DFT results

rev-vdW-DF2//r2SCAN+rVV10 predicts that EtSH adsorbed on bare amorphous InGaZnO4 (coverage 0.86 per nm², intact) (remark: not checked against measurements; one small patch, and a learned potential made the glass; at best metastable, as a reacted form is lower in r2SCAN+rVV10) has an adsorption energy E_ads (negative = exothermic) of -1.02 eV.

PBEsol at r2SCAN's lattice predicts that Si on As's site next to interstitial H in zinc-blende GaAs (F-43m) (charge 0, nearly C3v symmetry, local vibrational mode: the 2nd highest of 6, an asymmetric Ga-Si-Ga stretch) has a harmonic mode frequency ω (64-site supercell, Brillouin zone sampled at one point) of 410 1/cm.

CCSD(T)//ωB97X-D3(BJ) predicts that gas-phase GaHI fragmenting into GaH and atomic iodine (remark: not checked against measurements) has a bond dissociation energy D_0 of 1.60 eV.

harmonic transition-state theory on rev-vdW-DF2 predicts that RhCl(CO)2* dissociation into RhCl(CO)* and CO* on Rh(111) (remark: this method missed its lab check on barriers) has a 200 °C forward rate constant, log10(k/s⁻¹) of 10.1, a 300 °C forward rate constant, log10(k/s⁻¹) of 10.6, a 400 °C forward rate constant, log10(k/s⁻¹) of 11.0, a log10 kb (s⁻¹ per site, unit coverages) at 300 °C of 7.2 and a reactive sticking coefficient at 300 °C (log10) of 0.0.

GGA-PBEsol predicts that an anatase TiO2 supercell of 16 formula units with 1 Be substituting for Ti and 2 F for O (relaxed to zero stress, lowest-energy configuration sampled, SG P1, axes as in ideal anatase, a ≤ b) (remark: not checked against measurements) has a length of lattice vector a of 3.766 Å, a lattice parameter b of 3.771 Å, a c-axis lattice constant of 9.534 Å, a V/f.u. of 33.84 Å3 and a maximum lattice angle deviation from 90° of 0.3 deg.

LAK ΔSCF on r2SCAN geometries predicts that an In atom (with a share of the trapped electrons; neighbours O at 2.09, 2.26 and 2.32 Å; nearest metal Zn at 2.60 Å; 3.84 Å from the defect) at interstitial H (charge -1; as a hydroxyl; nearest metals Ga at 2.4 Å, Zn at 2.5 Å, In at 2.6 Å, Zn at 2.7 Å and Ga at 3.1 Å) in amorphous In-Ga-Zn oxide (In:Ga:Zn = 2:1:1) (remark: not checked against measurements; a learned potential made the glass; metals trap two of the electrons, and in HSE06 such forms are almost never as stable as charge +1; includes a lasting rearrangement of the glass; without the cell's charged background, about 0.2 eV higher per unit of positive charge) has an In 3d XPS binding energy shift vs. the mean over In atoms in the defect-free film of 0.02 eV.

rev-vdW-DF2//r2SCAN+rVV10 gives the reaction O(surface) + F2(g) → 2 F(surface) + 1/2 O2(g) on initially bare a-HfO2 after replacement of 0.8 O/nm² with F (2 F per O replaced) (simulation cell with a 1.20 nm² cross-section parallel to the surface) (remark: not checked against measurements; one patch of a glass that a learned potential made) a mean reaction energy between zero coverage and this coverage of -5.77 eV.

r2SCAN+rVV10 predicts that the reaction HCl(g) → Cl(surface) + 1/2 H2(g) on TiN(111), with a full layer of O in the places of the next N, after adsorbing 9.7 Cl per nm² (simulation cell with a 0.93 nm² cross-section parallel to the surface) (remark: not checked against measurements; a rebuilt layer, which a real surface needn't reach) has a mean reaction energy between zero coverage and this coverage of -0.61 eV.

HSE06 (partly with r2SCAN force constants) + T-matrix and Boltzmann transport gives a Si interstitial defect in c-BAs (q = +2, without phonon-carrier scattering) (remark: the same calculation in r2SCAN missed its lab check on dopants that give free carriers; from a small supercell, whose images affect the defect strongly) a lattice thermal conductivity (LTC) with 1 × 10^17 defects/cm^3 at T = 300 K of 1560 W m-1 K-1, a κ_lat(300 K) at a defect concentration of 1×10¹⁸ cm⁻³ of 1170 W m-1 K-1, a κ_lat(300 K) at a defect concentration of 1×10¹⁹ cm⁻³ of 437 W m-1 K-1, a lattice thermal conductivity κL (300 K, 1e20 defects/cm³) of 143 W m-1 K-1 and a phonon thermal conductivity at 300 K and a defect density of 1 × 10²¹ cm⁻³ of 67.9 W m-1 K-1.

GGA-PBEsol predicts that the polar o-phase of Hf0.25Zr0.75O2 (Pca2₁) (fully relaxed, one Zr24Hf8O64 SQS, uniform shift-across (SA) switching path through Pbcm, O passing through the cation planes) (remark: not checked against measurements) has a barrier height for polarization switching of 143.6 meV per formula unit and a Ps along c (ΔP/2) of 66.6 μC cm⁻².

HSE gives nitrogen vacancy near the Si4O5N2/Si(001) interface (z = 3.0 Å into a-Si4O5N2 (z = 0 at interface 2), bonding neighbors: 3 Si) (remark: one site in one model; the defect moves or rebonds away from this site) a net spin magnetic moment in charge state -1 of 0.00 μB and a smallest Si-Si interatomic distance across the vacant site (charge state -1) of 2.96 Å.

DD-RSH-CAM gives a N interstitial defect in ordered PbZr0.5Ti0.5O3 (No. 160) (remark: the guest may have taken a host atom's site) a shortest N–Ti bond length, q = -3 of 1.84 Å.

r2SCAN+rVV10 predicts that B2H6/bixbyite-In2O3(111) (clean surface) (coverage 0.56 × 10¹⁴ cm⁻², molecular state) (remark: not checked against measurements; at best metastable, as a reacted form is lower in r2SCAN+rVV10) has an adsorption energy E_ads (negative = exothermic) of -0.61 eV.

GGA-PBEsol predicts that polar orthorhombic (Pca21) HfO2 with C on 6.25% of the cation sites (stress-free, one quasi-random Hf30C2O64 cell, uniform polarization reversal through the tetragonal structure) (remark: not checked against measurements; the tetragonal structure is no minimum here, so the path may pass by others) has a barrier height for polarization switching of 105.3 meV per formula unit, an energy of the switched state relative to the initial state, with the dopant sites unchanged of -2.7 meV per formula unit and a Ps along c (ΔP/2) of 50.7 μC cm⁻².

r2SCAN ΔSCF gives F replacing C complexed with P replacing C in 4H-SiC (4H polytype, charge 0, on the C site with 4 Si at 1.89 Å, atom: F with 1 Si at 1.60 Å, part of the defect) (remark: such values missed their lab check, which had only other elements) a ΔEB(F 1s) relative to F_C (q = +1) of -1.46 eV, an initial-state component of the F 1s XPS chemical shift, referenced to fluorine substituting for carbon in the +1 charge state of -1.55 eV and a core-hole screening contribution to the F 1s binding-energy shift with respect to substitutional F_C with charge +1 of 0.09 eV.

r2SCAN+rVV10 predicts that one He atom in GeS2 in non-crystalline form (static, min.-energy site, 1 cell, d(center–nearest atom) = 3.34 Å in pristine glass, min. contact d(He···Ge) = 3.36 Å) (remark: a learned potential made the glass) has a rigid-host harmonic ω_max of the guest of 120 1/cm, a 2nd highest harmonic eigenfrequency of the guest with the glass immobilised of 90 1/cm and a 3rd highest harmonic frequency from the guest-only partial Hessian of 60 1/cm.

RPBE//r2SCAN+rVV10 gives the reaction 1/2 H2(g) → H(surface) on diamond(100)(2×1) + 19.8 H/nm², adsorbed on the bare symmetric-dimer surface (simulation cell with a 1.01 nm² cross-section parallel to the surface) (remark: r2SCAN+rVV10 missed its lab check on metals; a rebuilt layer, which a real surface needn't reach; r2SCAN+rVV10's magnetism here may be an artefact) a mean reaction energy between zero coverage and this coverage of -1.35 eV and an average ΔE of reaction over the coverage range from 15.8 per nm² to the present coverage of 0.38 eV.

PBE0-D3(BJ)//ωB97X-D3(BJ) predicts that the gas-phase dissociative ionization e⁻ + SiCl2(SMe2) → SiCl2 + Me2S⁺ + 2 e⁻ (remark: not checked against measurements) has a thermodynamic threshold (T = 0 K) of 9.32 eV.

r2SCAN+rVV10 predicts that the reaction N-H* + GaMe3 → N-GaMe2* + CH4 (first ligand exchange) on (10-10)-oriented AlN functionalized with a single NH2 at every surface Al site and a single H at every surface N site (calculated in a cell of 0.93 square nanometers) has an ε_HOMO of the starting slab relative to the vacuum level of -5.27 eV, an energy of the slab's lowest unoccupied state relative to the vacuum level before reaction of -1.13 eV and a Δμ⊥ per cell (TS minus unreacted surface, positive toward vacuum) of -0.44 e Å.

CCSD(T)//ωB97X-D3(BJ) gives the gas-phase reaction H2O + Si(OH)3(Si(OH)3) → SiH(OH)3 + Si(OH)4 (second reactant: a molecular model of an oxygen vacancy, which is an Si-Si bond; surface modeled: silica) (remark: not checked against measurements) a molar reaction enthalpy ΔrH at T = 298 K of -140.9 kJ/mol.

PBE0-D3(BJ) predicts that the gas-phase reaction HfCl3(Me-amd) → HfCl2(Me-amd) + Cl (Me-amd: N,N'-dimethylacetamidinato) has a length of the Hf-Cl bond to the dissociating ligand before dissociation of 2.366 Å, a cumulative Wiberg-Mayer bond order of the leaving ligand to the remaining fragment of 0.92, a relaxed stretching force constant of the bond being broken of 204 N/m, a q_Bader(LG), reactant (LG = leaving group) of -0.67 e and a De to unrelaxed fragments of 545 kJ/mol.

r²SCAN gives Al at the Σ11 symmetric tilt grain boundary of bcc Mo with boundary plane (113) and tilt axis [1-10] (substitutional at a Mo site 3.8 Å from the GB plane, one solute per 0.99 nm²) (remark: this method missed its lab check) a segregation energy from substitutional solution in bulk molybdenum (negative when the solute is bound) of -0.03 eV.

r2SCAN on r2SCAN+rVV10 geometries gives the reaction Mg-O + HF → Mg-F + H-O of one molecule with one Mg-O bond in MgSiO3 in non-crystalline form (at one 2.02 Å bond picked for a low product, with the attacked Mg bonded to 5 O, and the leaving O to 1 Si and 2 Mg at angles of 91° and 137° to the bond) (remark: the same calculation in r2SCAN+rVV10 missed its lab check on reaction energies; a learned potential made the glass; other bonds change too; the search is unsure in glasses with a metal; counted from a lower form of the glass) a reaction energy relative to the gas-phase molecule and the pristine glass (negative = exothermic) of -1.60 eV.

CCSD(T)//ωB97X-D3(BJ) gives the gas-phase dissociative ionization e⁻ + SiMe(OH) → Si(OH)⁺ + CH3 + 2 e⁻ (remark: not checked against measurements) a thermodynamic threshold (T = 0 K) of 9.78 eV.

RPBE//rev-vdW-DF2 gives an adlayer of SiH on Si-terminated NiSi2(111) (1.15 nm² cell) (remark: not checked against measurements; at best metastable in rev-vdW-DF2) an adsorbate formation energy averaged over the layer, 11.3 nm⁻², with chemical potentials set by SiH4(g) and H2(g) of 0.18 eV.

scalar-relativistic Hartree-Fock predicts that a single gas-phase pair of neutral He and Ge atoms (lowest electronic state found, relative to the separated-atom limit) (remark: not checked against measurements) has a pair potential V(r) at r = 1.3 Å of 3.705 eV, a pair potential V(r) at r = 1.4 Å of 2.562 eV, a pair potential V(r) at r = 1.5 Å of 1.813 eV, a pair potential V(r) at r = 1.6 Å of 1.306 eV, a pair potential V(r) at r = 1.8 Å of 0.699 eV and a pair potential V(r) at r = 2 Å of 0.377 eV.

LAK on r2SCAN geometries predicts that an O vacancy (charge +1; the missing O was bonded to 1 Ga and 2 Zn; nearest metals Ga at 1.7 Å, Zn at 2.0 Å, Zn at 2.1 Å, Zn at 2.9 Å and Zn at 3.8 Å) in a-Ga-Zn-O (cation ratio Ga:Zn = 1:1) (remark: not checked against measurements; a learned potential made the glass; this form is never the stable one in HSE06) has a standard deviation σ of the entire In, Ga and H hyperfine pattern in ESR of 92.5 mT, a second-moment width √M2 of the full In, Ga and H ESR hyperfine envelope omitting the nucleus with the largest share of M2 of 2.0 mT and a spin delocalization (participation ratio, fraction of the ~160-atom cell) of 0.038.

r²SCAN predicts that zinc- and hafnium-codoped wurtzite Al0.67Sc0.33N, with 8.33% and 8.33% of cation sites occupied, respectively (zero stress, single Al24Sc16Hf4Zn4N48 SQS, monodomain state) (remark: not checked against measurements) has an elastic modulus C11 of 284 GPa, an elastic modulus C12 of 149 GPa, an elastic modulus C13 of 133 GPa, an elastic modulus C33 of 168 GPa and an elastic modulus C44 of 97 GPa.

r2SCAN+rVV10 gives wurtzite GaN with Zn on 16.7% of the cation sites and Zr on 16.7% of the cation sites ((0001) film at 0% biaxial strain, one quasi-random Ga32Zn8Zr8N48 cell) a ρ of 5.969 g/cm3, an effective polar phonon frequency normal to the c axis of 516 1/cm and an ω_eff,∥ of the polar phonons (∥ c) of 423 1/cm.

r2SCAN + T-matrix and Boltzmann transport gives a substitutional Si atom in diamond-cubic Ge (neutral charge state) (remark: this method missed its lab check) a lattice thermal conductivity (LTC) with 1 × 10^17 defects/cm^3 at T = 300 K of 60.4 W m-1 K-1, a κ_lat(300 K) at a defect concentration of 1×10¹⁸ cm⁻³ of 60.3 W m-1 K-1, a κ_lat(300 K) at a defect concentration of 1×10¹⁹ cm⁻³ of 59.5 W m-1 K-1, a lattice thermal conductivity κL (300 K, 1e20 defects/cm³) of 53.4 W m-1 K-1 and a phonon thermal conductivity at 300 K and a defect density of 1 × 10²¹ cm⁻³ of 34.7 W m-1 K-1.

r2SCAN-D4//PBE0-D3(BJ) predicts that the gas-phase reaction [AlH2(NMe2)]2 → 2 AlH2(NMe2) (remark: not checked against measurements) has a ΔH_298K of dissociation of 227.6 kJ/mol.

DFT-LDA gives rutile TiO2 with 1 Ti replaced by Hf in a supercell of 8 formula units ((101) film coherently strained to RuO2, space group P-1, ideal rutile axes, single domain, T = 0 K, constant strain) (remark: the same calculation in r2SCAN+rVV10 missed its lab check; for one orientation of the dopants; undoped rutile TiO2 comes out much too soft) an out-of-plane dielectric constant between fields of ±1 MV/cm of 216, an out-of-plane induced polarization at 1 MV/cm of 19.04 μC cm⁻² and a stored energy density at an out-of-plane field of 1 MV/cm of 7.26 J/cm³.